Computed values

LAK on r2SCAN geometries predicts that Si (Fd-3m) with V on 0.781% of the Si sites (3.9×10²⁰ cm⁻³) (periodic array of neutral dopants, at the undoped r2SCAN lattice, no spin-orbit coupling) (remark: not checked against measurements; its carriers are neither clearly free nor bound) has a dopant-induced CB edge shift (host-core reference) of 0.030 eV, an unfolded spectral weight of the conduction band minimum of 91 %, a vanadium character of the conduction band edge of 5.3 % and a CBM exchange splitting ΔE<sub>ex</sub> (minority − majority) of -0.009 eV.
DFT-r2SCAN predicts that an O atom (bonded to 1 Ga and 3 Zn; 3.71 Å from the defect) at an O vacancy holding two H (charge 0; as two H on metals; the missing O was bonded to 2 Ga and 1 Zn; nearest metals Ga at 1.7 Å, Ga at 2.0 Å, Zn at 2.4 Å, Zn at 3.0 Å and Zn at 3.3 Å) in amorphous oxide of Ga and Zn in the atomic ratio 1:1 (remark: such values missed their lab check; a learned potential made the glass) has a C_Q (e²qQ/h) of ¹⁷O of -3.11 MHz and an asymmetry parameter η of the electric field gradient tensor of 0.23.